BaCuZn2 in Cmcm by r2SCAN (remark: metallic, and in good metals electrons carry most of the heat) → bulk over shear modulus 2.48, longitudinal sound speed 3.42 km/s, transverse sound speed 1.75 km/s, mean sound speed 1.96 km/s, Debye temperature 206 K, minimum lattice thermal conductivity 0.48 W/(m K)
Sr₂PdBi₃ in Pmm2, No. 25 by r2SCAN+rVV10 → interband ε2 (0.5 eV) 7.5, interband ε2 (0.75 eV) 17, interband ε2 (1 eV) 25, interband ε2 (1.25 eV) 24, interband ε2 (1.5 eV) 25, interband ε2 (2 eV) 16
CsTaVS5 in P-1 by r2SCAN+rVV10 → distance to the next valence band of its spin 0.28 eV
Ba₂Sr₃Ca₄ in C2/m, No. 12 by r2SCAN → states at the Fermi level per eV per atom of its element (Ba 5d) 1.46, states at the Fermi level per eV per atom of its element (Sr 4d) 1.13, states at the Fermi level per eV per atom of its element (Ca 3d) 0.72
CaMg₂Au₄Ga in R3̄m, No. 166 by r2SCAN → volume 19.4 Å³/atom
CrAl6 in Cmcm by r2SCAN → elastic constant (C11) 207 GPa, elastic constant (C12) 43.4 GPa, elastic constant (C13) 46.2 GPa, elastic constant (C22) 164 GPa, elastic constant (C23) 69.5 GPa, elastic constant (C33) 142 GPa
NaLiSnBr₄ in Imma, No. 74 by r2SCAN+rVV10 → mean Bader basin volume (Na) 9.4 Å³, mean Bader basin volume (Li) 4.1 Å³, mean Bader basin volume (Sn) 23.3 Å³, mean Bader basin volume (Br) 41.9 Å³
SrCoGa₃ in P6₃/mmc, No. 194 by r2SCAN → states at the Fermi level 0.23 per eV per atom